DFT results

At the GGA-PBEsol level, an SnS-type monolayer of Pb2STe (Pb and S above, Pb and Te below) (relaxed from a polar start) (remark: not checked against measurements) shows an effective charge per metal atom averaged over the polar displacement of 4.2 e. According to r2SCAN+rVV10, an SnS-type monolayer of Ge2SSe (Ge and S above, Ge and Se below) (relaxed from a polar start) (remark: not checked against measurements; another form is lower than the polar one) has an effective charge per metal atom averaged over the polar displacement of 4.3 e. According to r2SCAN+rVV10, an SnS-type monolayer of PbSnS2 (Sn and S above, Pb and S below) (relaxed from a polar start) (remark: not checked against measurements) has an effective charge per metal atom averaged over the polar displacement of 4.4 e.